First-principles data

| Crystal | Case | Theory | Remark | Work function Φ of the uncoated substrate [eV] |
|---|---|---|---|---|
| clean Ru(0001) | ordered monolayer of the thiol C18H38S (R-SH → RS* + ½ H2, R = octadecyl), 4.54 molecules per square nanometre, with 2 in the computational cell | optB88-vdW on rev-vdW-DF2 geometries | not checked against measurements; noisy by about 0.05 eV | 5.32 |